RPBE//r2SCAN+rVV10 gives the etch step (*F)(*PH)GaF2 → the surface without it + GaF3(g) (GaF3 leaving; once the site has reacted with 3 HF) on (110)-oriented GaP with a clean surface (surface unit cell of 1.25 nm²) (remark: not checked against measurements) a ΔE_rxn (to separated products) of 1.17 eV and a product desorption energy of 1.13 eV. RPBE//rev-vdW-DF2 predicts that the reaction HCOOH* → HCOO* + H* on Rh(211) precovered with 1.7 (EtCp) per nm² (1.78 nm² cell) (remark: not checked against measurements) has a reaction energy with each species adsorbed separately of -0.91 eV. r2SCAN+rVV10 predicts that the reaction SiH2CH3* + H* → SiH2* + CH4(g) (elimination from an adsorbed fragment; the group's CH3 leaves with the other site's H) at the two atoms of one dimer (Ge-SiH2CH3 and Ge-H) on H/Ge(001)-(2×1), H-covered everywhere but the reaction site (surface cell area 2.56 nm²) (remark: not checked against measurements) has a best-site reaction energy, products separated of 0.96 eV. rev-vdW-DF2 predicts that the elementary step CH2OH* → CHOH* + H* at the Al/Ru-terminated (110) surface of RuAl (remark: not checked against measurements) has a reaction energy with each species adsorbed separately of -0.58 eV. RPBE//r2SCAN+rVV10 gives the reaction O-H* + O-GaMe2* → (O)2GaMe* + CH4 (later ligand exchange; following O-H* + GaMe3 → O-GaMe2* + CH4; the grafted Ga is bonded to two O of the surface) on hydroxylated monoclinic HfO2(001), with 7.6 bridging OH per nm² (1.06 nm² cell) (remark: not checked against measurements) a ΔEr (to separated products, best site found) of -0.79 eV. rev-vdW-DF2 gives the reaction Ni(iPr-amd)* → Ni* + iPr-amd* on Al-terminated NiAl(100) (iPr-amd: N,N'-diisopropylacetamidinate) (remark: this method puts whole depositions too far uphill) a reaction energy with each species adsorbed separately of -0.30 eV. r2SCAN+rVV10 predicts that the reaction Hf-O + H2 → Hf-H + H-O of one molecule with one Hf-O bond in La2Hf2O7 with an amorphous structure (at one 1.98 Å bond chosen for a low-energy saddle point, where the Hf under attack has 6 O neighbours and the leaving O has 1 Hf and 2 La, its other bonds lying at 106° and 128° to this one) (remark: this method missed its lab check on reaction energies; a learned potential made the glass; other bonds change too; the search is unsure in glasses with a metal; the attacked bond doesn't fully break; the energy may include a settling of the glass) has a ΔEr with respect to the isolated gas molecule and the empty glass host (exothermic if < 0) of 0.53 eV. HSE06-D3(BJ)//r2SCAN+rVV10 gives the reaction O-H* + O-GaCl2* → (O)2GaCl* + HCl (later ligand exchange; following O-H* + GaCl3 → O-GaCl2* + HCl; the grafted Ga is bonded to one O and two OH of the surface) on hydroxylated (010) surface of β-Ga2O3 with terminal and bridging OH densities of 5.8 and 5.8 nm⁻², respectively (surface cell area 1.37 nm²) (remark: not checked against measurements) a reaction energy with products at infinite separation of 1.77 eV, a best-site reaction energy, products separated of 1.61 eV, a ΔE_rxn (adsorbed products, before desorption) of 1.37 eV and a desorption energy of the gaseous product of 0.40 eV. r2SCAN+rVV10//rev-vdW-DF2 gives the decomposition of surface-bound HCO to surface-bound CH and oxygen adatom on Ir(100) (remark: not checked against measurements) a reaction energy with each species adsorbed separately of -0.32 eV. optB88-vdW//rev-vdW-DF2 predicts that the reaction CH3NCH* → CH2NCH* + H* on Al/Cu-terminated η2-CuAl(001) (axes b < c < a) (remark: not checked against measurements) has a reaction energy with each species adsorbed separately of 0.30 eV. rev-vdW-DF2 on r2SCAN+rVV10 geometries gives the reaction Si-C + H2 → Si-H + H-C of one molecule with one Si-C bond in hydrogenated amorphous silicon carbon nitride (SiCN:H) with 21 at.% H (model composition Si46N32C26H28) (one typical bond, r(Si–C) = 1.96 Å, CN(attacked Si) = 3 N + 1 C, CN(leaving C) = 4 Si, θ at C = 111°, 122°, 127° relative to the bond) (remark: the same calculation in r2SCAN+rVV10 missed its lab check on reaction energies; the glass is a bond-switching model; this glass's gap and easiest reactions may be those of defects) a ΔEr with respect to the isolated gas molecule and the empty glass host (exothermic if < 0) of 1.15 eV. r2SCAN+rVV10//rev-vdW-DF2 predicts that the reaction Al(N(CH3)2)(CH3O)* → Al(CH3O)* + N(CH3)2* on Al-terminated D023-ZrAl3(110) (remark: this method puts whole depositions too far uphill) has a reaction energy with each species adsorbed separately of -0.02 eV.